Relaxed structures from a DFT study of Al on C's site next to interstitial C in C (Fd-3m)

They can include metastable forms and reference structures, such as a clean host or a free molecule. Learned potentials proposed many of the starting structures, and made any amorphous part.

A periodic cell (AlC256, net moment 1 μB), relaxed in DD-r2SCAN (17.3% exact exchange):
257
Lattice="-7.0916 7.0916 7.0916 7.0916 -7.0916 7.0916 7.0916 7.0916 -7.0916" pbc="T T T"
C 6.207 6.2 -6.199
C 7.092 5.317 -5.312
C 5.323 7.092 -5.313
C 4.436 6.207 -4.435
C 7.97 6.199 -4.41
C 6.196 7.974 -4.404
C 4.412 9.752 -4.4
C 7.091 3.545 -3.545
C 5.318 5.318 -3.548
C 8.852 5.324 -3.537
C 3.554 7.102 -3.548
C 7.084 7.087 -3.531
C 5.31 8.864 -3.526
C 3.537 10.631 -3.53
C 6.201 2.66 -2.661
C 9.754 2.66 -2.656
C 4.429 4.427 -2.672
C 7.976 4.428 -2.656
C 6.201 6.199 -2.655
C 4.43 7.979 -2.652
C 2.653 9.75 -2.652
C 3.526 1.788 -1.788
C 7.088 1.778 -1.772
C 5.31 3.541 -1.781
C 8.866 3.542 -1.773
C 3.528 5.308 -1.785
C 7.088 5.309 -1.775
C 1.778 7.099 -1.773
C 5.311 7.083 -1.772
C 3.542 8.864 -1.768
C 10.612 1.754 -1.732
C 2.614 0.922 -0.891
C 6.196 0.894 -0.889
C 9.728 0.893 -0.856
C 4.416 2.659 -0.893
C 7.975 2.658 -0.888
C 2.611 4.395 -0.908
C 6.197 4.419 -0.897
C 0.89 6.215 -0.881
C 4.42 6.192 -0.891
C 7.98 6.195 -0.895
C 2.658 7.979 -0.884
C 6.201 7.97 -0.89
C 4.428 9.752 -0.886
C 2.654 11.526 -0.889
C 0.787 2.701 -0.325
C 0.013 -0.009 0.009
C 3.522 0.021 -0.002
C 7.085 0.011 -0.004
C 10.639 -0.002 0.008
C 5.307 1.775 -0.003
C 8.851 1.775 0.011
C 3.519 3.529 -0.003
C 7.087 3.535 -0.011
C 1.749 5.311 0.009
C 5.31 5.297 -0.019
C 8.868 5.307 -0.01
C 0.002 7.101 0.009
C 3.542 7.088 0.002
C 7.094 7.077 -0.019
C 1.767 8.868 -0.003
C 5.316 8.862 -0.005
C 0.004 10.635 -0.001
C 1.771 12.411 0
C 1.769 1.768 0.145
C -0.074 3.642 0.236
C 2.648 -0.878 0.89
C 6.198 -0.872 0.875
C 9.753 -0.88 0.882
C 4.422 0.895 0.889
C 7.969 0.899 0.884
C 11.533 0.886 0.89
C 6.197 2.657 0.881
C 9.751 2.657 0.89
C 4.417 4.425 0.879
C 7.979 4.41 0.868
C -0.886 6.232 0.916
C 2.657 6.201 0.89
C 6.2 6.169 0.852
C 0.889 7.983 0.892
C 4.436 7.976 0.884
C -0.878 9.751 0.883
C 2.647 9.752 0.874
C 0.885 11.525 0.887
C 0.881 0.855 0.957
C -0.942 2.679 0.991
C 2.678 2.659 0.953
C 0.871 4.5 0.994
C 7.097 5.28 1.74
C 5.338 7.058 1.737
C 3.54 -1.759 1.768
C 7.093 -1.752 1.751
C 1.766 -0.017 1.81
C 5.314 0.006 1.77
C 8.864 0.019 1.757
C -0.018 1.768 1.828
C 3.558 1.775 1.806
C 7.085 1.774 1.772
C 10.64 1.776 1.778
C 5.311 3.537 1.768
C 8.867 3.537 1.77
C -1.813 3.553 1.834
C 1.775 3.564 1.827
C 3.543 5.316 1.778
C -0.005 5.368 1.838
C -1.773 7.106 1.784
C 1.775 7.098 1.784
C 0.003 8.868 1.777
C 3.539 8.884 1.762
C -1.761 10.632 1.764
C 1.769 10.643 1.774
C 7.984 -0.851 2.627
C 6.203 4.417 2.647
C 8.011 6.127 2.611
C 2.638 -2.632 2.666
C 4.43 -0.879 2.658
C 2.66 0.883 2.68
C 6.202 0.892 2.659
C 9.753 0.892 2.656
C 0.882 2.662 2.694
C 4.439 2.657 2.675
C 7.977 2.656 2.657
C -0.898 4.447 2.696
C 2.661 4.439 2.687
C 9.758 4.416 2.662
C -2.659 6.208 2.664
C 0.884 6.232 2.696
C 4.437 6.2 2.66
C -0.886 7.988 2.668
C 2.667 7.984 2.669
C 0.888 9.754 2.662
C -0.885 11.521 2.659
C 7.141 6.977 3.443
C 3.525 -3.509 3.533
C 7.141 -3.467 3.475
C 5.324 -1.763 3.543
C 8.894 -1.704 3.486
C 7.095 0.01 3.539
C 8.865 1.774 3.545
C 7.091 3.538 3.541
C 5.317 5.302 3.539
C 8.879 5.288 3.532
C -1.775 8.87 3.543
C 3.549 0 3.555
C 1.772 1.771 3.564
C 5.324 1.774 3.552
C -0.009 3.55 3.57
C 3.549 3.545 3.559
C -1.78 5.327 3.564
C 1.763 5.32 3.569
C -0.001 7.11 3.566
C 3.531 7.071 3.569
C 1.776 8.868 3.551
C 8.035 -2.551 4.313
C 4.444 -2.647 4.435
C 2.662 -0.888 4.437
C 6.212 -0.878 4.432
C 9.76 -0.867 4.419
C 0.885 0.882 4.441
C 4.438 0.887 4.435
C 7.98 0.89 4.431
C -0.893 2.66 4.445
C 2.661 2.658 4.441
C 6.209 2.656 4.433
C -2.666 4.435 4.442
C 0.879 4.434 4.445
C 4.434 4.424 4.437
C 7.98 4.421 4.427
C -0.893 6.217 4.443
C 2.643 6.19 4.441
C 6.208 6.171 4.412
C -2.67 7.984 4.427
C 0.885 7.988 4.443
C 4.334 7.869 4.567
C 6.524 -4.154 4.69
C 8.89 -3.519 5.078
C 3.554 -1.771 5.325
C 7.113 -1.752 5.32
C 1.777 -0.005 5.319
C 5.325 0.004 5.321
C -0.004 1.769 5.323
C 3.553 1.771 5.317
C 7.094 1.774 5.318
C -1.778 3.549 5.325
C 1.77 3.545 5.323
C 5.323 3.542 5.32
C 8.86 3.542 5.32
C -3.551 5.322 5.318
C -0.007 5.326 5.325
C 3.543 5.306 5.327
C 7.092 5.305 5.313
C -1.784 7.105 5.317
C 1.767 7.095 5.329
C 7.741 -4.365 5.449
C 5.34 -3.498 5.389
C 5.293 7.03 5.355
C 4.44 -4.435 6.225
C 2.666 -2.665 6.203
C 4.437 -0.877 6.213
C 2.67 0.886 6.194
C 6.211 0.889 6.206
C 0.886 2.658 6.2
C 4.438 2.657 6.203
C 7.977 2.658 6.204
C -0.894 4.442 6.203
C 2.658 4.428 6.206
C 6.209 4.424 6.206
C -2.674 6.226 6.197
C 0.881 6.211 6.207
C 4.434 6.166 6.233
C 7.978 6.197 6.2
C 6.217 7.942 6.194
C 6.205 -2.607 6.288
C 5.336 -5.305 7.101
C 3.55 -3.543 7.102
C 5.316 -1.737 7.129
C 3.552 0.001 7.085
C 1.789 1.768 7.067
C 5.326 1.773 7.088
C -0.003 3.549 7.083
C 3.552 3.543 7.086
C -3.552 3.553 7.084
C -1.785 5.344 7.075
C 1.773 5.324 7.086
C 5.322 5.3 7.105
C 0.916 0.878 7.932
C -2.663 4.465 7.946
C 4.427 -2.653 8
C 2.668 -0.897 7.963
C 4.439 0.889 7.971
C -0.889 2.658 7.961
C 2.669 2.657 7.96
C 0.886 4.439 7.964
C 4.442 4.424 7.977
C 1.788 -0.025 8.83
C 0.037 1.744 8.805
C 3.557 1.77 8.842
C -1.793 3.589 8.818
C 1.784 3.552 8.837
C 3.556 5.323 8.85
C 3.545 -1.774 8.869
C -0.748 0.75 9.616
C 2.672 0.868 9.709
C 0.903 2.653 9.704
C 4.45 2.659 9.725
C -2.739 2.791 9.659
C 2.676 4.447 9.717
C -0.895 4.457 9.716
C 3.545 -0.002 10.629
C 1.792 1.743 10.566
C 3.575 3.545 10.586
Al -1.666 1.812 10.709
C 0.902 0.765 11.383
C 2.698 2.655 11.426
C 2.664 -0.896 11.515
C -0.025 1.533 12.192
C 1.765 -0.014 12.391

A periodic cell (AlC256, charge -1), relaxed in DD-r2SCAN (17.3% exact exchange):
257
Lattice="-7.0916 7.0916 7.0916 7.0916 -7.0916 7.0916 7.0916 7.0916 -7.0916" pbc="T T T"
C 5.305 7.014 -5.29
C 4.427 6.159 -4.405
C 7.97 6.209 -4.439
C 6.186 7.982 -4.45
C 7.081 7.098 -3.558
C 3.539 3.532 -3.53
C 7.086 3.546 -3.542
C 5.313 5.298 -3.53
C 3.549 7.083 -3.545
C 6.205 2.66 -2.652
C 9.663 2.775 -2.745
C 7.954 4.461 -2.655
C 2.661 6.206 -2.657
C 6.194 6.211 -2.661
C 4.432 7.979 -2.664
C 2.671 9.747 -2.666
C 2.651 2.655 -2.646
C 4.43 4.42 -2.647
C 3.54 1.774 -1.764
C 7.094 1.775 -1.765
C 1.764 3.547 -1.764
C 5.317 3.542 -1.765
C 8.839 3.587 -1.785
C 3.547 5.318 -1.77
C 7.076 5.337 -1.776
C 1.787 7.108 -1.773
C 5.314 7.096 -1.777
C 3.553 8.866 -1.777
C 1.788 10.624 -1.778
Al 10.731 1.771 -1.677
C 2.653 0.888 -0.885
C 6.203 0.889 -0.878
C 0.873 2.669 -0.862
C 4.43 2.658 -0.883
C 7.979 2.659 -0.885
C 2.661 4.439 -0.882
C 6.203 4.435 -0.887
C 0.911 6.241 -0.887
C 4.434 6.208 -0.887
C 2.671 7.987 -0.888
C 6.199 7.982 -0.889
C 0.896 9.745 -0.889
C 0.913 13.251 -0.89
C 12.297 1.174 -0.112
C 3.54 0.005 -0.003
C 7.081 -0.007 0.008
C 8.839 1.747 0.032
C 1.764 1.777 0.001
C 5.317 1.773 0.001
C 3.545 3.544 -0.003
C 7.094 3.545 -0.002
C 0.073 3.659 0.025
C 5.32 5.317 -0.004
C 1.804 5.359 0.005
C 0.012 7.115 0.004
C 3.558 7.102 0.001
C 1.782 8.868 0.001
C 0.005 10.624 -0.002
C 1.787 12.389 -0.004
C 0.028 14.105 -0.012
C 6.197 -0.889 0.89
C 11.448 0.67 0.91
C 0.867 0.89 0.869
C 4.428 0.891 0.882
C 7.953 0.884 0.915
C 2.656 2.664 0.886
C 6.204 2.655 0.883
C 9.765 2.667 0.874
C 4.433 4.424 0.876
C 7.981 4.436 0.881
C 0.938 4.501 0.896
C -0.876 6.243 0.899
C 2.68 6.224 0.886
C 6.207 6.203 0.88
C 0.895 7.99 0.891
C 4.439 7.98 0.886
C 2.666 9.751 0.888
C 0.892 11.51 0.885
C -0.882 13.245 0.893
C -0.778 2.891 0.997
C 10.661 1.753 1.74
C 3.541 -1.754 1.759
C 1.759 0.007 1.764
C 5.313 0.009 1.768
C 8.852 -0.022 1.783
C -0.007 1.807 1.768
C 3.541 1.775 1.768
C 7.081 1.769 1.783
C 5.32 3.533 1.76
C 8.875 3.547 1.77
C 1.783 3.563 1.775
C -1.75 3.659 1.848
C 3.555 5.307 1.757
C 7.095 5.312 1.766
C 0.017 5.362 1.791
C -1.771 7.115 1.787
C 1.787 7.107 1.781
C 5.325 7.085 1.764
C -0.004 8.871 1.77
C 3.552 8.866 1.777
C -1.776 10.624 1.779
C 1.775 10.638 1.769
C 0.002 12.387 1.776
C 2.662 -2.631 2.637
C 4.429 -0.865 2.646
C -2.637 2.669 2.647
C 6.21 4.406 2.639
C 4.435 6.17 2.63
C 0.874 9.749 2.648
C 6.198 -2.656 2.664
C 7.971 -0.892 2.669
C 2.65 0.894 2.651
C 6.198 0.892 2.662
C 9.758 0.878 2.651
C 0.89 2.671 2.665
C 4.43 2.654 2.652
C 7.985 2.654 2.655
C 2.666 4.432 2.66
C -0.879 4.501 2.712
C -2.661 6.241 2.685
C 0.898 6.228 2.673
C -0.884 7.99 2.67
C 2.672 7.983 2.666
C -2.663 9.745 2.67
C -0.89 11.51 2.667
C 3.532 -3.505 3.522
C 1.766 -1.757 3.54
C 5.315 -1.737 3.528
C 3.539 0.014 3.537
C 7.091 0.01 3.545
C -1.773 1.777 3.538
C 1.769 1.78 3.543
C 5.315 1.772 3.544
C 8.875 1.77 3.537
C -3.538 3.547 3.538
C 3.545 3.535 3.54
C 7.101 3.531 3.537
C 5.328 5.27 3.514
C 3.572 7.053 3.52
C 7.101 7.069 3.535
C 1.763 8.888 3.537
C 7.087 -3.545 3.558
C 8.863 -1.778 3.554
C 0.001 3.563 3.558
C 1.777 5.32 3.551
C -1.77 5.359 3.578
C -3.548 7.108 3.562
C 0.006 7.107 3.561
C -1.774 8.868 3.557
C 4.576 7.822 4.313
C 6.192 -4.424 4.448
C 7.978 -2.65 4.441
C 4.432 -2.593 4.403
C 2.65 -0.864 4.425
C 6.211 -0.859 4.427
C 0.877 0.894 4.425
C 4.428 0.895 4.428
C 7.987 0.892 4.427
C -0.889 2.664 4.431
C 2.655 2.656 4.43
C 6.209 2.652 4.427
C -2.656 4.439 4.436
C 0.885 4.432 4.44
C 4.432 4.404 4.42
C 7.996 4.406 4.427
C 6.24 6.106 4.388
C -4.431 6.206 4.436
C 2.663 6.19 4.438
C -2.663 7.987 4.446
C 0.892 7.983 4.447
C -0.888 6.224 4.454
C 5.367 6.936 5.226
C 7.057 -5.338 5.344
C 5.353 -3.392 5.291
C 3.537 -1.732 5.311
C 7.122 -1.718 5.318
C 1.763 0.014 5.313
C 5.319 0.019 5.316
C -0.007 1.775 5.315
C 3.541 1.774 5.316
C 7.098 1.774 5.315
C -1.778 3.544 5.32
C 1.765 3.535 5.32
C 5.32 3.529 5.313
C -3.545 5.318 5.321
C -0.017 5.307 5.329
C 3.536 5.276 5.311
C 7.117 5.268 5.304
C -5.319 7.083 5.323
C -1.774 7.102 5.332
C 1.746 7.053 5.346
C 6.228 7.762 6.131
C 2.628 -2.593 6.207
C 6.257 -2.558 6.196
C 0.871 -0.865 6.203
C 4.432 -0.854 6.206
C 2.654 0.895 6.202
C 6.21 0.897 6.205
C -2.657 2.658 6.204
C 0.878 2.654 6.204
C 4.429 2.652 6.204
C -4.421 4.42 6.205
C -0.898 4.424 6.207
C 2.645 4.404 6.207
C 6.212 4.403 6.2
C 4.415 6.123 6.189
C -2.662 6.208 6.209
C 0.855 6.17 6.21
C 4.526 -4.026 6.301
C 2.539 7.822 6.35
C 3.516 -3.392 7.127
C 1.754 -1.737 7.09
C 5.329 -1.713 7.104
C -0.006 0.009 7.088
C 3.542 0.019 7.094
C -1.774 1.773 7.092
C 1.769 1.772 7.089
C 5.317 1.776 7.092
C -3.54 3.542 7.092
C -0.015 3.533 7.095
C 3.539 3.529 7.095
C -1.779 5.317 7.094
C 1.739 5.27 7.103
C 5.315 5.275 7.09
C 3.452 6.936 7.142
C 5.401 -4.644 7.175
C 4.422 -2.558 8.032
C 2.652 -0.859 7.985
C 0.887 0.892 7.973
C 4.43 0.897 7.984
C -0.891 2.655 7.979
C 2.652 2.652 7.983
C 6.203 2.654 7.977
C -2.662 4.435 7.978
C 0.865 4.406 7.984
C 4.426 4.403 7.986
C 2.613 6.106 8.014
C -4.436 6.211 7.968
C 3.544 -1.718 8.896
C 1.77 0.01 8.866
C 0.009 1.769 8.855
C 3.541 1.774 8.873
C -1.776 3.545 8.869
C 1.762 3.531 8.875
C -0.008 5.312 8.869
C 3.53 5.268 8.891
C 0.894 -0.892 9.745
C -0.859 0.884 9.727
C 2.666 -2.65 9.753
C 2.653 0.892 9.761
C -2.66 2.659 9.754
C 0.88 2.654 9.759
C 2.652 4.406 9.771
C 1.779 -1.778 10.638
C -1.743 1.747 10.614
C 1.763 1.77 10.649
C 0.877 0.877 11.532

A periodic cell (AlC256, charge -2, net moment 1 μB), relaxed in DD-r2SCAN (17.3% exact exchange):
257
Lattice="-7.0916 7.0916 7.0916 7.0916 -7.0916 7.0916 7.0916 7.0916 -7.0916" pbc="T T T"
C 5.302 7.015 -5.291
C 6.184 7.979 -4.454
C 4.43 6.157 -4.405
C 7.97 6.207 -4.439
C 7.08 7.098 -3.56
C 3.538 3.531 -3.528
C 7.091 3.545 -3.539
C 5.313 5.295 -3.529
C 3.55 7.081 -3.547
C 9.698 2.743 -2.711
C 7.962 4.454 -2.653
C 2.663 6.206 -2.657
C 6.195 6.209 -2.662
C 4.433 7.978 -2.666
C 2.672 9.746 -2.667
C 2.65 2.654 -2.645
C 6.208 2.659 -2.65
C 4.431 4.419 -2.645
C 3.539 1.774 -1.763
C 7.097 1.774 -1.764
C 5.318 3.541 -1.765
C 8.854 3.577 -1.78
C 3.547 5.317 -1.77
C 7.079 5.335 -1.776
C 1.79 7.11 -1.773
C 5.315 7.095 -1.778
C 3.554 8.866 -1.778
C 1.789 10.623 -1.779
Al 10.838 1.746 -1.57
C 2.651 0.887 -0.884
C 6.204 0.888 -0.878
C 0.868 2.667 -0.864
C 4.429 2.657 -0.883
C 7.984 2.658 -0.884
C 2.66 4.438 -0.882
C 6.205 4.434 -0.887
C 0.915 6.246 -0.887
C 4.434 6.207 -0.888
C 2.673 7.988 -0.888
C 6.198 7.983 -0.889
C 0.897 9.746 -0.888
C 0.912 13.249 -0.887
C 12.209 1.177 -0.199
C 3.539 0.003 -0.002
C 7.081 -0.009 0.008
C 8.841 1.745 0.029
C 1.76 1.776 0.001
C 5.317 1.773 0
C 3.544 3.543 -0.004
C 7.096 3.544 -0.003
C 0.063 3.656 0.02
C 5.32 5.316 -0.005
C 1.802 5.358 0.004
C 0.015 7.118 0.005
C 3.558 7.101 0.001
C 1.784 8.869 0.002
C 5.317 8.864 0
C 0.006 10.624 -0.001
C 1.788 12.387 -0.004
C 0.026 14.106 -0.015
C 6.197 -0.889 0.89
C 11.462 0.668 0.905
C 0.863 0.887 0.867
C 4.428 0.891 0.881
C 7.954 0.884 0.915
C 2.653 2.663 0.884
C 6.205 2.654 0.882
C 9.77 2.669 0.87
C 4.432 4.422 0.875
C 7.981 4.437 0.88
C 0.931 4.498 0.893
C -0.874 6.248 0.9
C 2.679 6.222 0.886
C 6.207 6.203 0.88
C 0.898 7.991 0.892
C 4.439 7.979 0.887
C -0.886 9.746 0.888
C 2.667 9.751 0.891
C 0.894 11.509 0.887
C -0.882 13.247 0.892
C -0.806 2.878 0.969
C 10.666 1.749 1.733
C 3.541 -1.757 1.762
C 1.757 0.006 1.763
C 5.312 0.011 1.766
C 8.852 -0.024 1.783
C -0.021 1.804 1.754
C 3.539 1.775 1.766
C 7.081 1.768 1.782
C 5.32 3.532 1.758
C 8.877 3.546 1.767
C 1.778 3.561 1.772
C -1.755 3.656 1.838
C 3.554 5.305 1.756
C 7.095 5.311 1.765
C 0.015 5.361 1.79
C -1.769 7.118 1.789
C 1.788 7.106 1.782
C 5.325 7.083 1.764
C 0 8.872 1.775
C 3.553 8.865 1.78
C -1.775 10.624 1.78
C 1.778 10.636 1.774
C 0.001 12.387 1.776
C 2.664 -2.638 2.645
C 4.429 -0.862 2.643
C 2.648 0.894 2.649
C 9.76 0.877 2.648
C -2.639 2.667 2.642
C 6.209 4.404 2.637
C 4.434 6.166 2.628
C 6.197 -2.654 2.664
C 7.971 -0.892 2.669
C 6.199 0.893 2.661
C 0.881 2.669 2.656
C 4.429 2.654 2.651
C 7.986 2.654 2.653
C 2.663 4.431 2.658
C -0.882 4.498 2.706
C -2.662 6.246 2.689
C 0.898 6.226 2.673
C -0.882 7.991 2.672
C 2.675 7.981 2.67
C -2.663 9.746 2.671
C 0.882 9.747 2.657
C -0.887 11.509 2.668
C 3.537 -3.515 3.537
C 1.768 -1.76 3.542
C 5.314 -1.73 3.524
C 3.537 0.017 3.536
C 7.092 0.012 3.544
C -1.774 1.776 3.534
C 1.764 1.78 3.539
C 5.315 1.773 3.543
C 8.877 1.769 3.535
C 3.544 3.535 3.538
C 7.102 3.53 3.536
C 5.329 5.266 3.511
C 3.574 7.052 3.52
C 7.1 7.067 3.535
C 7.084 -3.545 3.56
C 8.863 -1.778 3.554
C -0.002 3.561 3.553
C 1.777 5.319 3.551
C -1.77 5.358 3.576
C -3.548 7.11 3.565
C 0.008 7.106 3.563
C -1.772 8.869 3.559
C 1.778 8.885 3.552
C 4.573 7.816 4.302
C 4.434 -2.579 4.397
C 7.979 -2.649 4.441
C 2.649 -0.859 4.424
C 6.212 -0.854 4.426
C 0.875 0.894 4.423
C 4.427 0.897 4.428
C 7.989 0.894 4.427
C -0.89 2.663 4.428
C 2.652 2.656 4.427
C 6.209 2.652 4.426
C -2.657 4.438 4.434
C 0.883 4.431 4.438
C 4.431 4.403 4.419
C 7.997 4.405 4.428
C 6.24 6.1 4.384
C -4.432 6.206 4.437
C 2.663 6.189 4.438
C -2.663 7.988 4.448
C 0.896 7.981 4.449
C 6.187 -4.423 4.453
C -0.888 6.222 4.453
C 5.375 6.935 5.222
C 7.051 -5.343 5.349
C 8.853 -3.545 5.328
C 5.352 -3.354 5.291
C 3.534 -1.724 5.309
C 7.129 -1.709 5.319
C 1.761 0.017 5.312
C 5.32 0.022 5.316
C -0.009 1.775 5.314
C 3.54 1.775 5.315
C 7.1 1.775 5.315
C -1.779 3.543 5.319
C 1.764 3.535 5.318
C 5.32 3.529 5.313
C -3.544 5.317 5.321
C -0.019 5.305 5.329
C 3.536 5.276 5.311
C 7.117 5.266 5.304
C -5.321 7.081 5.324
C -1.774 7.101 5.333
C 1.745 7.052 5.348
C 6.222 7.76 6.145
C 2.622 -2.579 6.208
C 6.266 -2.543 6.193
C 0.868 -0.862 6.203
C 4.432 -0.85 6.207
C 2.653 0.897 6.202
C 6.211 0.899 6.205
C -2.657 2.657 6.204
C 0.876 2.654 6.203
C 4.429 2.652 6.204
C -4.42 4.419 6.206
C -0.9 4.422 6.207
C 2.644 4.403 6.206
C 6.212 4.403 6.201
C 4.414 6.124 6.189
C -2.662 6.207 6.209
C 0.854 6.166 6.208
C 4.515 -3.922 6.289
C 2.527 7.816 6.348
C 5.356 -4.64 7.131
C 3.517 -3.354 7.126
C 1.749 -1.73 7.089
C 5.332 -1.704 7.107
C -0.008 0.011 7.087
C 3.542 0.022 7.094
C 1.768 1.773 7.089
C 5.318 1.777 7.093
C -3.539 3.54 7.093
C -0.017 3.532 7.095
C 3.538 3.529 7.095
C -1.779 5.316 7.095
C 1.737 5.266 7.103
C 5.314 5.276 7.089
C 3.447 6.935 7.149
C 4.418 -2.543 8.04
C 2.651 -0.854 7.987
C 0.886 0.893 7.973
C 4.43 0.899 7.985
C -0.893 2.654 7.98
C 2.652 2.652 7.984
C -2.662 4.434 7.98
C 0.863 4.404 7.984
C 4.426 4.403 7.987
C 2.61 6.1 8.015
C -4.436 6.209 7.97
C 3.544 -1.709 8.903
C 1.77 0.012 8.867
C 0.008 1.768 8.856
C 3.54 1.775 8.874
C -1.777 3.544 8.871
C 1.761 3.53 8.876
C -0.009 5.311 8.87
C 3.529 5.266 8.892
C 0.894 -0.892 9.745
C -0.86 0.884 9.729
C 2.666 -2.649 9.753
C 2.652 0.894 9.763
C -2.658 2.658 9.758
C 0.878 2.654 9.761
C 2.653 4.405 9.771
C 3.554 -3.545 10.628
C 1.779 -1.779 10.638
C -1.746 1.745 10.616
C 1.761 1.769 10.651
C 0.873 0.877 11.535
